{"formula": "ferrous selenide", "sg": "P4/nmm, tetragonal", "case": "+1.5% [110] uniaxial strain", "xc": "optB88-vdW", "remark": "doubtful; without LO-TO splitting", "top zone-centre optical mode [cm^-1]": 347}
{"formula": "1T-tin(IV) selenide", "case": "+3% [11̄00] uniaxial strain", "xc": "PBE+D3(BJ)", "remark": "without LO-TO splitting", "top zone-centre optical mode [cm^-1]": 233}
{"formula": "GeSiC₂", "sg": "P3m1, trigonal", "xc": "MACE-MPA-0 (machine-learned potential)", "remark": "without LO-TO splitting", "top zone-centre optical mode [cm^-1]": 762}
{"formula": "BiSnSbS₄", "case": "sheet", "xc": "PET-MAD-S 1.6 (machine-learned potential)", "remark": "without LO-TO splitting", "top zone-centre optical mode [cm^-1]": 257}
{"formula": "Ge₄SSe₃", "sg": "P4/mmm, tetragonal", "xc": "vdW-DF", "remark": "without LO-TO splitting", "top zone-centre optical mode [cm^-1]": 180}
{"formula": "AlBNAs", "sg": "R3m, rhombohedral", "case": "under biaxial strain of -0.75% in the (101̄0) plane", "xc": "DFT (PBEsol)", "remark": "without LO-TO splitting", "top zone-centre optical mode [cm^-1]": 880}
{"formula": "BiCuSe₂", "sg": "R3m, rhombohedral", "xc": "SevenNet-0 (machine-learned potential)", "remark": "without LO-TO splitting", "top zone-centre optical mode [cm^-1]": 169}
{"formula": "CuSn₂", "sg": "Fm3̄m, cubic", "xc": "DFT (PBE)", "remark": "without LO-TO splitting", "top zone-centre optical mode [cm^-1]": 132}